First-principles data

DFT (r2SCAN) predicts that Co2InNd [#51] has a states at the Fermi level of 0.58 per eV per atom. r2SCAN+rVV10 predicts that Ag3Br8K3Mg [#166] has a calculated least direct gap of 3.13 eV. DFT (r2SCAN) predicts that Ca2MgO6Rh [#12] has a mean Bader basin volume (Ca) of 11.7 Å³, a mean Bader basin volume (Mg) of 4.4 Å³, a mean Bader basin volume (Rh) of 9.3 Å³ and a mean Bader basin volume (O) of 12.8 Å³. r2SCAN+rVV10 predicts that C10H14Cl2F5N3Ti [#15] has a field gradient Vzz (Ti) of -3.03 ×10²¹ V/m², a field gradient's asymmetry (Ti) of 0.64, a quadrupole coupling size (Ti) of 18.1 MHz, a highest NQR line (Ti) of 3.71 MHz, a field gradient Vzz (Cl) of 6.58 ×10²¹ V/m² and a field gradient's asymmetry (Cl) of 0.23. r2SCAN+SOC predicts that Cs4CuK2O8Si2 [#136] has an orbital moments (spins along c, Cu) of 0.021 μB and an orbital moments (spins along a, Cu) of 0.044 μB. DFT (r2SCAN) predicts that Ba2Ag6ZnGa [R-3m] has an electrons per atom (filled shells, Ba 5p) of 6.0, a band centre from the Fermi level (filled shells, Ba 5p) of -14.40 eV, an electrons per atom (filled shells, Ag 4d) of 9.9, a band centre from the Fermi level (filled shells, Ag 4d) of -5.03 eV, an electrons per atom (filled shells, Zn 3d) of 10 and a band centre from the Fermi level (filled shells, Zn 3d) of -7.50 eV. r2SCAN+U predicts that CaPbCoF6 [P-31c] has a distance to the next valence band of its spin of 0.00 eV. DFT (r2SCAN) gives La3Pd2Ag4 [C2/m] a colour CIELAB (L*) of 74, a colour CIELAB (a*) of 5, a colour CIELAB (b*) of 4 and a colour CIELAB (C*) of 6.